ωB97M-V//PBE0-D3(BJ) gives gaseous MnCp(CO)2(PH3) a multiplicity (2S + 1) of the ground state of 1.